Simulation summary

| Crystal | Space group | Case | Method | Result |
|---|---|---|---|---|
| Ge3Si3N8 | Cc | In substituting for Ge (site 2 of 3), 1 in 6 | HSE06 | calculated widest gap near the Fermi level 3.271 eV; calculated gap between filled and empty levels 0.000 eV; largest spin moment on one atom 0.219 μB |
| InAlO$_{3}$ | P6$_{3}$/mmc, no. 194 | - | PBE0 | calculated widest gap near the Fermi level 4.534 eV; calculated gap between filled and empty levels 4.534 eV |